Within r²SCAN+rVV10, Tl2HgCl2 (Cmcm) is found to have a mean Bader basin volume (Tl) of 28.2 Å³, a mean Bader basin volume (Hg) of 31.0 Å³ and a mean Bader basin volume (Cl) of 27.2 Å³.